| crystal | symmetry | system | method | remark | result |
|---|---|---|---|---|---|
| Ir | Fm-3m | Bi on Ir's site at the 1/2⟨110⟩ 60° dislocation, Burgers vector 1/2⟨110⟩, line along ⟨110⟩, glide plane (111), one defect per 8.1 Å of line | PBEsol | - | distance from Bi to its nearest atom (at the core) 2.7 Å; Löwdin charge of Bi (at the core) 0.04 e; distance of its best site from the core's centre 4.3 Å; excess Voronoi volume of its best site in the clean core 8.2 % |
| Ta | Im-3m | Bi on Ta's site at the 1/2⟨111⟩ screw dislocation, Burgers vector 1/2⟨111⟩, line along ⟨111⟩, one defect per 8.5 Å of line | PBEsol | - | distance from Bi to its nearest atom (at the core) 2.86 Å; Löwdin charge of Bi (at the core) 0.01 e; distance of its best site from the core's centre 3.0 Å; excess Voronoi volume of its best site in the clean core 0.6 % |
| an extra Bi atom in organosilicate glass (SiCOH) with CH2 as a quarter of its bridges | - | charge +1, mean over cells' lowest sites | r2SCAN | this method missed its lab check; the glass is a bond-switching model | distance from Bi to its nearest atom 2.17 Å |
| an extra Bi atom in organosilicate glass (SiCOH) with one methyl group to each Si | - | charge 0, mean over cells' lowest sites | r2SCAN | this method missed its lab check; the glass is a bond-switching model | distance from Bi to its nearest atom 2.54 Å |